Relaxed structures from a DFT study of the etch step (*N)2SiF2 + CHF3(g) → (*N)SiF3 + *N(CHF2) (CHF3 breaking the Si-N back bond; once the site has reacted with 1 HF; the site also has a dative bond to *NH2) on β-Si3N4(0001) with 6.0 NH2 and 6.0 NH per nm²

They can include metastable forms, forms that only their symmetry keeps from distorting, and reference structures, such as a clean host or a free molecule. Many lattices were held, and may come from another functional. Learned potentials proposed many of the starting structures, and made any amorphous part.

A slab (1 C, 5 F, 45 H, 68 N and 45 Si atoms), relaxed in r2SCAN+rVV10 with the first 60 atoms held:
164
Lattice="13.1581 0 0 -6.5791 11.3953 0 0 0 25" pbc="T T F"
H 10.907 0.976 6
H 6.859 1.361 6
H 1.971 1.461 6
H 4.328 4.775 6
H 0.28 5.159 6
H 8.55 5.26 6
H -2.251 8.573 6
H 6.859 8.958 6
H 1.971 9.058 6
H 4.546 1.866 6.36
H -0.657 2.727 6.36
H 9.269 3.005 6.359
H -2.033 5.664 6.36
H 5.922 6.525 6.36
H 2.689 6.803 6.359
H 4.546 9.463 6.36
H -0.657 10.323 6.36
H -3.89 10.602 6.359
N 8.772 0 7.197
Si 10.487 0.212 7.197
Si 7.731 1.379 7.197
Si 1.52 2.207 7.197
N -0.203 2.392 7.197
N 4.609 2.426 7.197
N 8.752 2.779 7.197
N 2.193 3.798 7.197
Si 3.908 4.011 7.197
Si 1.152 5.177 7.197
Si 8.099 6.006 7.197
N -1.97 6.225 7.197
N 6.376 6.191 7.197
N 2.173 6.577 7.197
N -4.386 7.597 7.197
Si -2.672 7.809 7.197
Si 7.731 8.975 7.197
Si 1.52 9.804 7.197
N -0.203 9.989 7.197
N 4.609 10.023 7.197
N -4.406 10.375 7.197
N 4.386 0 8.649
N 10.985 1.02 8.649
N 1.97 1.372 8.649
N 6.783 1.406 8.649
Si 5.059 1.591 8.649
Si -1.152 2.42 8.649
Si 9.251 3.586 8.649
N -2.193 3.799 8.649
N 4.406 4.818 8.649
N 0.203 5.205 8.649
N 8.549 5.171 8.649
Si -1.52 5.389 8.649
Si 5.427 6.218 8.649
Si 2.672 7.384 8.649
N 4.386 7.597 8.649
N -2.173 8.617 8.649
N 1.97 8.969 8.649
N 6.782 9.003 8.649
Si 5.059 9.188 8.649
Si -1.152 10.017 8.649
Si -3.908 11.183 8.649
Si 10.506 0.194 10.104
Si 7.75 1.374 10.092
Si 1.511 2.191 10.137
N -0.22 2.405 10.096
N 4.625 2.424 10.088
N 8.76 2.786 10.091
N 2.189 3.784 10.133
Si 3.906 4.003 10.101
Si 1.158 5.177 10.1
Si 8.074 6.012 10.098
N -1.955 6.227 10.085
N 6.349 6.18 10.1
N 2.172 6.586 10.091
N 8.77 7.595 10.116
Si -2.669 7.808 10.102
Si 7.739 8.985 10.099
Si 1.506 9.798 10.104
N -0.216 9.991 10.094
N 4.628 10.009 10.098
N -4.388 10.382 10.101
N 2.21 11.386 10.13
N 6.823 1.389 11.542
Si 5.111 1.608 11.539
Si -1.22 2.456 11.491
Si 9.215 3.62 11.542
Si -1.507 5.414 11.544
N 6.798 8.992 11.548
N 4.399 0.029 11.636
N 11.013 1.006 11.572
N 1.901 1.344 11.61
N 10.93 3.834 11.607
N 4.351 4.819 11.556
N 0.211 5.183 11.555
N 8.508 5.183 11.551
Si 5.397 6.192 11.562
Si 2.666 7.387 11.554
N 4.382 7.594 11.646
N -2.181 8.614 11.551
N 1.95 8.963 11.557
Si 5.086 9.17 11.553
Si -1.169 10.015 11.556
Si -3.897 11.19 11.566
N 4.725 2.542 12.903
N 8.743 2.73 12.922
N 6.398 6.19 12.949
N -2.012 6.273 12.922
N 2.183 6.486 12.927
N -0.156 10.019 12.934
N 4.578 10.039 12.933
N -4.369 10.289 12.934
Si 10.477 0.198 13.026
Si 7.73 1.359 13.014
N -0.257 2.589 12.97
Si 3.86 4.002 13.021
Si 1.165 5.124 13.014
Si 8.097 6.012 13.017
Si -2.697 7.839 13.033
Si 7.726 8.96 13.018
Si 1.536 9.799 13.018
N 8.758 7.592 13.142
Si 1.543 2.023 13.189
N 2.139 3.7 13.209
N 2.197 11.392 13.171
H -0.395 3.526 13.39
H -0.821 2.027 13.635
H -2.392 5.643 13.627
H 2.934 6.452 13.619
H 6.053 6.858 13.64
H 4.173 9.404 13.623
H -0.514 10.662 13.639
H 4.468 1.908 13.65
H 9.359 2.919 13.704
H -4.219 10.799 13.796
F 0.721 0.873 14.158
F 2.819 1.479 14.177
N 6.77 1.301 14.45
N 4.248 4.912 14.438
N 0.123 5.079 14.389
N 8.664 5.192 14.432
N 6.745 8.899 14.432
N 2.103 8.965 14.415
N 11.041 1.005 14.453
H -0.525 5.841 14.538
N -2.175 8.498 14.531
H 5.22 5.118 14.619
H 1.795 8.013 14.563
H -1.19 8.733 14.559
H 6.104 9.664 14.591
H 6.192 2.094 14.689
H 8.185 4.346 14.709
H 11.885 0.655 14.89
H -2.702 9.286 14.884
H 10.364 1.269 15.154
H 8.792 5.806 15.227
H 7.23 0.915 15.262
H 3.761 4.621 15.276
H 0.541 4.757 15.252
H 7.249 8.66 15.276
H 2.102 9.495 15.276
H 1.866 1.618 16.139
F 0.105 2.47 16.609
F 2 3.508 16.818
C 1.412 2.292 16.867
F 1.529 1.832 18.119

A slab (1 C, 5 F, 45 H, 68 N and 45 Si atoms), relaxed in r2SCAN+rVV10 with the first 60 atoms held:
164
Lattice="13.1581 0 0 -6.5791 11.3953 0 0 0 25" pbc="T T F"
H 10.907 0.976 6
H 6.859 1.361 6
H 1.971 1.461 6
H 4.328 4.775 6
H 0.28 5.159 6
H 8.55 5.26 6
H -2.251 8.573 6
H 6.859 8.958 6
H 1.971 9.058 6
H 4.546 1.866 6.36
H -0.657 2.727 6.36
H 9.269 3.005 6.359
H -2.033 5.664 6.36
H 5.922 6.525 6.36
H 2.689 6.803 6.359
H 4.546 9.463 6.36
H -0.657 10.323 6.36
H -3.89 10.602 6.359
N 8.772 0 7.197
Si 10.487 0.212 7.197
Si 7.731 1.379 7.197
Si 1.52 2.207 7.197
N -0.203 2.392 7.197
N 4.609 2.426 7.197
N 8.752 2.779 7.197
N 2.193 3.798 7.197
Si 3.908 4.011 7.197
Si 1.152 5.177 7.197
Si 8.099 6.006 7.197
N -1.97 6.225 7.197
N 6.376 6.191 7.197
N 2.173 6.577 7.197
N -4.386 7.597 7.197
Si -2.672 7.809 7.197
Si 7.731 8.975 7.197
Si 1.52 9.804 7.197
N -0.203 9.989 7.197
N 4.609 10.023 7.197
N -4.406 10.375 7.197
N 4.386 0 8.649
N 10.985 1.02 8.649
N 1.97 1.372 8.649
N 6.783 1.406 8.649
Si 5.059 1.591 8.649
Si -1.152 2.42 8.649
Si 9.251 3.586 8.649
N -2.193 3.799 8.649
N 4.406 4.818 8.649
N 0.203 5.205 8.649
N 8.549 5.171 8.649
Si -1.52 5.389 8.649
Si 5.427 6.218 8.649
Si 2.672 7.384 8.649
N 4.386 7.597 8.649
N -2.173 8.617 8.649
N 1.97 8.969 8.649
N 6.782 9.003 8.649
Si 5.059 9.188 8.649
Si -1.152 10.017 8.649
Si -3.908 11.183 8.649
Si 10.494 0.19 10.094
Si 7.744 1.372 10.093
Si 1.514 2.191 10.142
N -0.217 2.4 10.084
N 4.626 2.419 10.094
N 8.765 2.781 10.094
N 2.195 3.786 10.123
Si 3.91 4 10.097
Si 1.165 5.173 10.096
Si 8.085 6.015 10.097
N -1.95 6.22 10.095
N 6.362 6.192 10.091
N 2.173 6.587 10.093
N -4.383 7.601 10.126
Si -2.664 7.804 10.104
Si 7.742 8.995 10.102
Si 1.499 9.797 10.102
N -0.223 9.99 10.098
N 4.624 10.008 10.097
N -4.401 10.401 10.105
N 2.201 11.383 10.119
N 6.813 1.375 11.541
Si -1.202 2.421 11.483
Si 9.238 3.609 11.541
N 4.384 4.83 11.535
N 8.535 5.18 11.549
Si 5.411 6.209 11.548
N 6.79 8.991 11.549
N 10.991 0.998 11.557
N 1.903 1.38 11.624
Si 5.099 1.6 11.55
N -2.2 3.813 11.628
N 0.225 5.167 11.555
Si -1.49 5.397 11.552
Si 2.66 7.389 11.557
N 4.378 7.596 11.649
N -2.173 8.606 11.557
N 1.944 8.963 11.555
Si 5.078 9.174 11.554
Si -1.178 10.02 11.56
Si -3.932 11.219 11.586
N 4.379 0.022 11.658
N -0.207 2.424 12.934
N 4.747 2.552 12.921
N 8.749 2.719 12.915
N 6.413 6.194 12.932
N -1.998 6.263 12.934
N 2.162 6.511 12.941
N -0.169 10.006 12.942
N 4.568 10.037 12.943
N -4.447 10.3 12.935
Si 10.459 0.196 13.01
Si 7.723 1.357 13.013
Si 3.926 4.04 13.008
Si 1.18 5.12 13.011
Si 8.106 6 13.011
Si -2.682 7.833 13.024
Si 7.712 8.931 13.017
Si 1.523 9.794 13.015
N 2.184 11.385 13.15
N 2.226 3.756 13.171
N 8.776 7.576 13.175
Si 1.628 2.135 13.259
H -0.389 3.303 13.457
H -0.711 1.762 13.578
H -2.361 5.624 13.638
H 2.922 6.471 13.624
H 6.082 6.875 13.618
H 4.121 9.398 13.604
H -0.526 10.65 13.645
H 4.465 1.926 13.667
H -3.763 10.361 13.684
H 9.181 3.075 13.758
F 2.826 1.194 13.947
N 11.119 0.962 14.419
N 0.14 4.976 14.38
N 4.298 4.957 14.425
N 8.621 5.15 14.445
N -2.256 8.713 14.439
N 6.703 8.805 14.412
N 2.106 8.979 14.419
N 6.791 1.31 14.463
H 5.263 5.182 14.616
H -0.493 5.729 14.607
H 1.801 8.03 14.583
H -1.282 8.899 14.631
H 6.022 9.535 14.562
H 6.191 2.085 14.7
H 8.025 4.382 14.731
H 10.606 1.669 14.926
F 1.001 2.064 14.853
H 11.652 0.393 15.063
H 0.537 4.529 15.196
H 8.738 5.78 15.23
H 7.262 0.932 15.273
H 3.807 4.657 15.258
H -2.783 8.515 15.278
H 7.2 8.6 15.269
H 2.111 9.525 15.27
H 1.836 0.132 15.593
C -5.053 11.152 16.568
F 6.759 11.072 16.653
F -4.568 9.909 16.804
F 1.951 0.548 17.557

A slab (1 C, 5 F, 45 H, 68 N and 45 Si atoms), relaxed in r2SCAN+rVV10 with the first 60 atoms held:
164
Lattice="13.1581 0 0 -6.5791 11.3953 0 0 0 25" pbc="T T F"
H 10.907 0.976 6
H 6.859 1.361 6
H 1.971 1.461 6
H 4.328 4.775 6
H 0.28 5.159 6
H 8.55 5.26 6
H -2.251 8.573 6
H 6.859 8.958 6
H 1.971 9.058 6
H 4.546 1.866 6.36
H -0.657 2.727 6.36
H 9.269 3.005 6.359
H -2.033 5.664 6.36
H 5.922 6.525 6.36
H 2.689 6.803 6.359
H 4.546 9.463 6.36
H -0.657 10.323 6.36
H -3.89 10.602 6.359
N 8.772 0 7.197
Si 10.487 0.212 7.197
Si 7.731 1.379 7.197
Si 1.52 2.207 7.197
N -0.203 2.392 7.197
N 4.609 2.426 7.197
N 8.752 2.779 7.197
N 2.193 3.798 7.197
Si 3.908 4.011 7.197
Si 1.152 5.177 7.197
Si 8.099 6.006 7.197
N -1.97 6.225 7.197
N 6.376 6.191 7.197
N 2.173 6.577 7.197
N -4.386 7.597 7.197
Si -2.672 7.809 7.197
Si 7.731 8.975 7.197
Si 1.52 9.804 7.197
N -0.203 9.989 7.197
N 4.609 10.023 7.197
N -4.406 10.375 7.197
N 4.386 0 8.649
N 10.985 1.02 8.649
N 1.97 1.372 8.649
N 6.783 1.406 8.649
Si 5.059 1.591 8.649
Si -1.152 2.42 8.649
Si 9.251 3.586 8.649
N -2.193 3.799 8.649
N 4.406 4.818 8.649
N 0.203 5.205 8.649
N 8.549 5.171 8.649
Si -1.52 5.389 8.649
Si 5.427 6.218 8.649
Si 2.672 7.384 8.649
N 4.386 7.597 8.649
N -2.173 8.617 8.649
N 1.97 8.969 8.649
N 6.782 9.003 8.649
Si 5.059 9.188 8.649
Si -1.152 10.017 8.649
Si -3.908 11.183 8.649
Si 10.493 0.19 10.093
Si 7.744 1.372 10.094
Si 1.514 2.193 10.139
N -0.217 2.4 10.084
N 4.626 2.42 10.093
N 8.765 2.781 10.094
N 2.195 3.788 10.122
Si 3.91 4.001 10.097
Si 1.165 5.174 10.095
Si 8.085 6.014 10.098
N -1.95 6.219 10.094
N 6.362 6.192 10.091
N 2.172 6.587 10.093
N -4.383 7.601 10.127
Si -2.663 7.804 10.105
Si 7.742 8.994 10.103
Si 1.498 9.797 10.102
N -0.224 9.99 10.098
N 4.625 10.009 10.098
N -4.401 10.4 10.105
N 2.201 11.382 10.119
N 6.814 1.374 11.541
Si -1.2 2.421 11.485
Si 9.239 3.608 11.543
N 4.382 4.832 11.534
Si -1.491 5.396 11.55
Si 5.411 6.211 11.547
N 10.991 0.999 11.555
N 1.904 1.383 11.616
Si 5.1 1.601 11.55
N -2.199 3.811 11.629
N 0.225 5.165 11.555
N 8.535 5.18 11.55
Si 2.659 7.389 11.557
N -2.174 8.606 11.558
N 1.942 8.963 11.556
N 6.79 8.987 11.551
Si 5.078 9.175 11.556
Si -1.181 10.021 11.56
Si -3.931 11.221 11.583
N 4.379 0.024 11.655
N 4.377 7.598 11.651
N -0.204 2.419 12.939
N 4.752 2.557 12.92
N 8.75 2.718 12.916
N 6.414 6.198 12.931
N -2.001 6.261 12.929
N 2.162 6.511 12.942
N -0.172 10.006 12.943
N 4.568 10.04 12.946
N -4.452 10.306 12.93
Si 10.452 0.198 13.004
Si 7.721 1.359 13.017
Si 3.927 4.043 13.007
Si 1.18 5.12 13.01
Si 8.106 6.002 13.012
Si -2.681 7.833 13.028
Si 7.717 8.935 13.018
Si 1.518 9.794 13.014
N 2.18 11.384 13.147
Si 1.631 2.134 13.25
N 2.227 3.756 13.171
N 8.776 7.578 13.18
H -0.387 3.297 13.464
H -0.707 1.754 13.582
H -2.349 5.623 13.64
H 2.923 6.465 13.624
H 6.077 6.873 13.621
H 4.113 9.399 13.601
H -0.53 10.655 13.643
H 4.49 1.936 13.677
H -3.832 10.44 13.722
H 9.149 3.101 13.763
F 2.828 1.192 13.922
N 11.11 0.974 14.413
N 0.137 4.978 14.378
N 4.299 4.966 14.422
N 8.611 5.146 14.447
N -2.242 8.687 14.446
N 6.712 8.824 14.422
N 2.104 8.979 14.418
N 6.799 1.31 14.466
H 5.272 5.175 14.599
H -0.488 5.739 14.602
H 1.802 8.028 14.575
H -1.281 8.922 14.639
H 6.032 9.557 14.559
H 6.17 2.051 14.73
H 7.995 4.398 14.744
H 10.588 1.688 14.901
F 1.018 2.065 14.861
H 11.59 0.382 15.078
H 0.544 4.546 15.197
H 8.757 5.776 15.227
H 7.23 0.872 15.268
H 3.843 4.618 15.257
H -2.795 8.565 15.28
H 7.21 8.619 15.278
H 2.086 9.523 15.271
H 2.454 1.256 16.162
F 4.038 0.009 16.288
F 4.235 2.176 16.306
C 3.424 1.148 16.647
F 3.321 1.15 17.989

A slab (1 C, 5 F, 45 H, 68 N and 45 Si atoms), relaxed in r2SCAN+rVV10 with the first 60 atoms held:
164
Lattice="13.1581 0 0 -6.5791 11.3953 0 0 0 25" pbc="T T F"
H 10.907 0.976 6
H 6.859 1.361 6
H 1.971 1.461 6
H 4.328 4.775 6
H 0.28 5.159 6
H 8.55 5.26 6
H -2.251 8.573 6
H 6.859 8.958 6
H 1.971 9.058 6
H 4.546 1.866 6.36
H -0.657 2.727 6.36
H 9.269 3.005 6.359
H -2.033 5.664 6.36
H 5.922 6.525 6.36
H 2.689 6.803 6.359
H 4.546 9.463 6.36
H -0.657 10.323 6.36
H -3.89 10.602 6.359
N 8.772 0 7.197
Si 10.487 0.212 7.197
Si 7.731 1.379 7.197
Si 1.52 2.207 7.197
N -0.203 2.392 7.197
N 4.609 2.426 7.197
N 8.752 2.779 7.197
N 2.193 3.798 7.197
Si 3.908 4.011 7.197
Si 1.152 5.177 7.197
Si 8.099 6.006 7.197
N -1.97 6.225 7.197
N 6.376 6.191 7.197
N 2.173 6.577 7.197
N -4.386 7.597 7.197
Si -2.672 7.809 7.197
Si 7.731 8.975 7.197
Si 1.52 9.804 7.197
N -0.203 9.989 7.197
N 4.609 10.023 7.197
N -4.406 10.375 7.197
N 4.386 0 8.649
N 10.985 1.02 8.649
N 1.97 1.372 8.649
N 6.783 1.406 8.649
Si 5.059 1.591 8.649
Si -1.152 2.42 8.649
Si 9.251 3.586 8.649
N -2.193 3.799 8.649
N 4.406 4.818 8.649
N 0.203 5.205 8.649
N 8.549 5.171 8.649
Si -1.52 5.389 8.649
Si 5.427 6.218 8.649
Si 2.672 7.384 8.649
N 4.386 7.597 8.649
N -2.173 8.617 8.649
N 1.97 8.969 8.649
N 6.782 9.003 8.649
Si 5.059 9.188 8.649
Si -1.152 10.017 8.649
Si -3.908 11.183 8.649
Si 10.505 0.194 10.104
Si 7.748 1.376 10.093
Si 1.514 2.192 10.137
N -0.219 2.404 10.1
N 4.623 2.423 10.087
N 8.76 2.785 10.091
N 2.189 3.786 10.131
Si 3.907 4.002 10.1
Si 1.158 5.178 10.099
Si 8.074 6.012 10.098
N -1.959 6.226 10.083
N 6.348 6.18 10.101
N 2.174 6.586 10.091
N 8.769 7.595 10.116
Si -2.671 7.808 10.101
Si 7.738 8.984 10.099
Si 1.507 9.799 10.103
N -0.215 9.99 10.093
N 4.629 10.009 10.099
N -4.387 10.38 10.098
N 2.209 11.388 10.13
N 6.817 1.396 11.543
Si 5.104 1.603 11.538
Si -1.221 2.455 11.497
Si 9.215 3.62 11.541
N 0.207 5.189 11.55
Si -1.51 5.415 11.541
N -2.177 8.609 11.549
N 4.402 0.024 11.627
N 11.011 1.007 11.571
N 1.91 1.344 11.608
N 10.929 3.835 11.607
N 4.357 4.811 11.559
N 8.507 5.182 11.551
Si 5.397 6.189 11.565
Si 2.667 7.389 11.554
N 4.383 7.593 11.65
N 1.95 8.964 11.556
N 6.799 8.996 11.551
Si 5.086 9.172 11.557
Si -1.168 10.011 11.553
Si -3.893 11.186 11.561
N 4.678 2.513 12.908
N 8.739 2.731 12.92
N -2.012 6.273 12.92
N 2.18 6.49 12.926
N -0.157 10.017 12.933
N 4.576 10.043 12.937
N -4.33 10.267 12.928
Si 10.472 0.201 13.025
Si 7.726 1.36 13.013
N -0.272 2.598 12.993
Si 3.841 3.992 13.015
Si 1.159 5.13 13.008
Si 8.097 6.009 13.018
N 6.398 6.189 12.954
Si -2.696 7.839 13.031
Si 7.734 8.96 13.016
Si 1.534 9.799 13.017
N 8.759 7.587 13.141
Si 1.511 2.02 13.179
N 2.122 3.702 13.184
N 2.192 11.394 13.166
H -0.41 3.542 13.394
H 4.398 1.877 13.645
H -2.377 5.641 13.631
H 2.93 6.45 13.619
H 6.058 6.865 13.639
H 4.175 9.407 13.628
H -0.513 10.663 13.636
H -0.847 2.036 13.658
H 9.315 2.964 13.72
H -4.238 10.804 13.781
F 0.679 0.755 13.991
F 2.719 1.541 14.274
N 11.034 1.017 14.45
N 6.763 1.308 14.446
N 4.241 4.903 14.431
N 0.122 5.089 14.389
N 8.661 5.184 14.436
N 6.759 8.918 14.434
N 2.103 8.968 14.416
N -2.171 8.494 14.532
H 5.217 5.118 14.587
H -0.507 5.862 14.559
H 1.796 8.016 14.563
H -1.185 8.726 14.555
H 6.136 9.697 14.598
H 6.163 2.092 14.659
H 8.146 4.366 14.732
H 11.821 0.604 14.934
H -2.692 9.291 14.873
H 10.343 1.328 15.118
H 0.531 4.729 15.241
H 8.814 5.807 15.22
H 7.229 0.956 15.271
H 3.785 4.59 15.278
H 7.261 8.669 15.277
H 2.098 9.499 15.275
H 1.736 0.966 16.127
F 0.413 2.456 16.348
C 0.943 1.3 16.795
F -0.052 0.394 16.864
F 1.39 1.508 18.042

A slab (1 C, 5 F, 45 H, 68 N and 45 Si atoms), relaxed in r2SCAN+rVV10 with the first 60 atoms held:
164
Lattice="13.1581 0 0 -6.5791 11.3953 0 0 0 25" pbc="T T F"
H 10.907 0.976 6
H 6.859 1.361 6
H 1.971 1.461 6
H 4.328 4.775 6
H 0.28 5.159 6
H 8.55 5.26 6
H -2.251 8.573 6
H 6.859 8.958 6
H 1.971 9.058 6
H 4.546 1.866 6.36
H -0.657 2.727 6.36
H 9.269 3.005 6.359
H -2.033 5.664 6.36
H 5.922 6.525 6.36
H 2.689 6.803 6.359
H 4.546 9.463 6.36
H -0.657 10.323 6.36
H -3.89 10.602 6.359
N 8.772 0 7.197
Si 10.487 0.212 7.197
Si 7.731 1.379 7.197
Si 1.52 2.207 7.197
N -0.203 2.392 7.197
N 4.609 2.426 7.197
N 8.752 2.779 7.197
N 2.193 3.798 7.197
Si 3.908 4.011 7.197
Si 1.152 5.177 7.197
Si 8.099 6.006 7.197
N -1.97 6.225 7.197
N 6.376 6.191 7.197
N 2.173 6.577 7.197
N -4.386 7.597 7.197
Si -2.672 7.809 7.197
Si 7.731 8.975 7.197
Si 1.52 9.804 7.197
N -0.203 9.989 7.197
N 4.609 10.023 7.197
N -4.406 10.375 7.197
N 4.386 0 8.649
N 10.985 1.02 8.649
N 1.97 1.372 8.649
N 6.783 1.406 8.649
Si 5.059 1.591 8.649
Si -1.152 2.42 8.649
Si 9.251 3.586 8.649
N -2.193 3.799 8.649
N 4.406 4.818 8.649
N 0.203 5.205 8.649
N 8.549 5.171 8.649
Si -1.52 5.389 8.649
Si 5.427 6.218 8.649
Si 2.672 7.384 8.649
N 4.386 7.597 8.649
N -2.173 8.617 8.649
N 1.97 8.969 8.649
N 6.782 9.003 8.649
Si 5.059 9.188 8.649
Si -1.152 10.017 8.649
Si -3.908 11.183 8.649
Si 10.505 0.194 10.104
Si 7.747 1.376 10.093
Si 1.514 2.192 10.137
N -0.219 2.404 10.1
N 4.623 2.423 10.087
N 8.76 2.786 10.091
N 2.189 3.786 10.131
Si 3.907 4.002 10.1
Si 1.158 5.178 10.099
Si 8.074 6.012 10.098
N -1.959 6.226 10.083
N 6.348 6.18 10.101
N 2.174 6.586 10.091
N 8.769 7.595 10.116
Si -2.671 7.808 10.101
Si 7.738 8.984 10.099
Si 1.507 9.799 10.103
N -0.215 9.99 10.093
N 4.629 10.009 10.099
N -4.387 10.38 10.098
N 2.209 11.388 10.13
N 6.817 1.396 11.543
Si 5.104 1.603 11.538
Si -1.221 2.456 11.497
Si 9.215 3.62 11.541
Si -1.51 5.415 11.541
N -2.177 8.609 11.549
N 4.402 0.024 11.627
N 11.011 1.007 11.572
N 1.91 1.344 11.608
N 10.929 3.835 11.607
N 4.357 4.811 11.559
N 0.207 5.189 11.55
N 8.507 5.182 11.551
Si 5.397 6.19 11.565
Si 2.667 7.389 11.554
N 1.951 8.964 11.557
N 6.799 8.996 11.551
Si 5.086 9.173 11.557
Si -1.168 10.011 11.553
Si -3.893 11.186 11.561
N 4.383 7.593 11.65
N 4.678 2.513 12.908
N 8.739 2.731 12.921
N -2.012 6.273 12.921
N 2.179 6.49 12.927
N -0.157 10.017 12.933
N 4.576 10.043 12.937
N -4.33 10.267 12.928
Si 10.473 0.201 13.025
Si 7.726 1.36 13.013
N -0.272 2.599 12.992
Si 3.841 3.992 13.015
Si 1.159 5.13 13.008
Si 8.098 6.009 13.018
N 6.398 6.189 12.954
Si -2.696 7.839 13.032
Si 7.735 8.96 13.016
Si 1.535 9.799 13.017
N 8.759 7.587 13.141
Si 1.511 2.02 13.179
N 2.122 3.702 13.185
N 2.193 11.394 13.166
H -0.409 3.543 13.392
H 4.396 1.876 13.644
H -2.377 5.641 13.631
H 2.93 6.45 13.619
H 6.058 6.865 13.639
H 4.175 9.408 13.628
H -0.513 10.663 13.636
H -0.848 2.038 13.657
H 9.319 2.96 13.719
H -4.234 10.802 13.781
F 0.678 0.755 13.989
F 2.719 1.539 14.273
N 11.034 1.018 14.45
N 6.762 1.307 14.446
N 4.243 4.904 14.429
N 0.123 5.087 14.39
N 8.661 5.184 14.436
N 6.76 8.919 14.434
N 2.103 8.968 14.415
N -2.17 8.494 14.532
H 5.218 5.119 14.584
H -0.507 5.859 14.562
H 1.797 8.016 14.564
H -1.184 8.725 14.554
H 6.135 9.696 14.597
H 6.162 2.092 14.657
H 8.148 4.365 14.732
H 11.823 0.605 14.932
H -2.69 9.293 14.873
H 10.343 1.323 15.12
H 0.531 4.725 15.24
H 8.815 5.807 15.22
H 7.23 0.958 15.271
H 3.787 4.593 15.277
H 7.26 8.67 15.278
H 2.101 9.5 15.275
H 1.747 0.904 16.109
F 0.437 2.392 16.406
F -0.036 0.315 16.843
C 0.965 1.216 16.799
F 1.428 1.372 18.048

A slab (1 C, 5 F, 45 H, 68 N and 45 Si atoms), relaxed in r2SCAN+rVV10 with the first 60 atoms held:
164
Lattice="13.1581 0 0 -6.5791 11.3953 0 0 0 25" pbc="T T F"
H 10.907 0.976 6
H 6.859 1.361 6
H 1.971 1.461 6
H 4.328 4.775 6
H 0.28 5.159 6
H 8.55 5.26 6
H -2.251 8.573 6
H 6.859 8.958 6
H 1.971 9.058 6
H 4.546 1.866 6.36
H -0.657 2.727 6.36
H 9.269 3.005 6.359
H -2.033 5.664 6.36
H 5.922 6.525 6.36
H 2.689 6.803 6.359
H 4.546 9.463 6.36
H -0.657 10.323 6.36
H -3.89 10.602 6.359
N 8.772 0 7.197
Si 10.487 0.212 7.197
Si 7.731 1.379 7.197
Si 1.52 2.207 7.197
N -0.203 2.392 7.197
N 4.609 2.426 7.197
N 8.752 2.779 7.197
N 2.193 3.798 7.197
Si 3.908 4.011 7.197
Si 1.152 5.177 7.197
Si 8.099 6.006 7.197
N -1.97 6.225 7.197
N 6.376 6.191 7.197
N 2.173 6.577 7.197
N -4.386 7.597 7.197
Si -2.672 7.809 7.197
Si 7.731 8.975 7.197
Si 1.52 9.804 7.197
N -0.203 9.989 7.197
N 4.609 10.023 7.197
N -4.406 10.375 7.197
N 4.386 0 8.649
N 10.985 1.02 8.649
N 1.97 1.372 8.649
N 6.783 1.406 8.649
Si 5.059 1.591 8.649
Si -1.152 2.42 8.649
Si 9.251 3.586 8.649
N -2.193 3.799 8.649
N 4.406 4.818 8.649
N 0.203 5.205 8.649
N 8.549 5.171 8.649
Si -1.52 5.389 8.649
Si 5.427 6.218 8.649
Si 2.672 7.384 8.649
N 4.386 7.597 8.649
N -2.173 8.617 8.649
N 1.97 8.969 8.649
N 6.782 9.003 8.649
Si 5.059 9.188 8.649
Si -1.152 10.017 8.649
Si -3.908 11.183 8.649
N 8.756 0.022 10.117
Si 10.474 0.218 10.101
Si 7.728 1.415 10.108
N -0.223 2.399 10.111
N 4.608 2.423 10.08
N 8.759 2.812 10.104
Si 3.902 4.006 10.12
Si 1.159 5.185 10.134
Si 8.082 5.99 10.1
N -1.927 6.215 10.106
N 6.358 6.17 10.089
N 2.172 6.596 10.096
N 8.78 7.568 10.12
Si -2.663 7.792 10.095
Si 7.739 8.945 10.087
Si 1.507 9.828 10.085
N -0.213 9.987 10.082
N 4.621 10.036 10.087
N -4.345 10.303 10.053
Si 1.515 2.167 10.154
N 2.182 3.784 10.197
Si -3.83 11.165 11.441
N 1.951 1.259 11.523
Si 5.048 1.614 11.547
Si -1.197 2.398 11.534
Si 5.41 6.231 11.545
Si 2.683 7.461 11.514
N -2.185 8.63 11.539
N 6.787 8.942 11.523
N 1.95 9.016 11.537
Si 5.075 9.213 11.549
Si -1.138 10.001 11.542
N 10.874 1.072 11.556
N 6.772 1.469 11.556
Si 9.25 3.611 11.573
N 4.376 4.832 11.582
N 0.253 5.232 11.644
N 8.548 5.188 11.558
Si -1.487 5.4 11.581
N 4.393 7.625 11.607
N -2.152 11.389 11.625
N -2.173 3.81 11.69
F 13.074 0.007 12.158
H 0.663 3.098 12.833
N -0.033 2.353 12.924
N 4.438 2.466 12.883
N -2.076 6.287 12.909
N 6.447 6.272 12.895
N 2.211 6.663 12.923
N -0.169 10 12.938
N 4.471 10.041 12.919
N -4.508 10.466 12.93
Si 10.421 0.237 13.016
Si 7.682 1.4 13.028
N 8.726 2.761 12.962
Si 8.133 6.063 12.995
Si -2.688 7.872 13.008
Si 7.673 8.973 12.994
Si 1.524 9.825 13.015
Si 1.049 0.791 13.068
Si 3.955 4.08 13.099
N 8.719 0.032 13.175
Si 1.12 5.404 13.164
N -4.385 7.669 13.153
H 3.9 1.834 13.472
H 9.486 2.721 13.641
H -2.474 5.661 13.612
H 2.914 6.748 13.648
H 6.098 6.92 13.603
H 4.025 9.401 13.576
H -3.777 10.429 13.647
H -0.509 10.699 13.602
N 2.249 4.13 13.685
H -0.54 2.563 13.786
F 2.275 1.337 14.052
N 10.874 1.156 14.413
N 6.641 1.326 14.396
H 5.724 4.936 14.372
N 8.677 5.255 14.42
H -0.714 6.205 14.39
N -2.27 8.783 14.406
N 6.674 8.877 14.39
N 2.071 9.024 14.45
F 0.278 0.314 14.481
H 5.934 2.044 14.505
N 4.753 4.683 14.489
N 0.045 5.549 14.467
H 6.047 9.663 14.519
H 8.372 4.299 14.554
H -1.301 9.015 14.572
H 1.659 8.13 14.682
H 11.79 0.945 14.799
C 2.2 3.714 15.026
H 4.292 5.302 15.139
H 10.183 1.095 15.151
H 7.211 8.738 15.238
H 7.077 1.098 15.279
H 2.989 3.029 15.32
H 8.597 5.79 15.274
H -2.746 8.513 15.257
H 2.089 9.63 15.261
F 1 3.17 15.402
H 0.37 5.403 15.409
F 2.328 4.817 15.928
